DFT results

Within DFT-PBEsol, VNi5 in C2/m (+1% uniaxial strain along [001]) is found to have a DOS near E_F (about ±0.2 eV) of 1.037 states/eV per atom, an energy difference ΔE with respect to the unstrained lattice of 0.866 meV/atom and a tension-positive uniaxial stress of 2.549 GPa. 1T-NbSe2 in P-3m1 (at 8 GPa) was studied in DFT (LDA), where its lowest zone-centre optic mode frequency (negative when imaginary) equals 165.8 cm⁻¹. Sc2HfO2 in Immm (on the lattice of Sc2HfN2) was studied in MACE-MPA-0 (machine-learned potential), where its lowest zone-centre optic mode frequency (negative when imaginary) equals 130.7 cm⁻¹. Within MS1, RbNaCd2P2 in P4mm is found to have a ΔH_f of -0.31 eV/atom. Within N12, LiCaBN2 in I-4m2 is found to have a calculated E_g^dir of 2.986 eV. NaIn2I3 in Immm was studied in DFT-PBEsol, where its electron effective mass equals 0.34 m_0. ZrPd3 in I4/mmm was studied in AM05, where its DOS near E_F (about ±0.2 eV) equals 0.388 states/eV per atom and its ⟨v_F⟩ equals 4.746 10⁵ m/s. Within HLE17, RuB in P-6m2 (+3.6% biaxial strain in the (11-20) plane) is found to have a DOS near E_F (about ±0.2 eV) of 0.340 states/eV per atom and a ⟨v_F⟩ of 5.714 10⁵ m/s.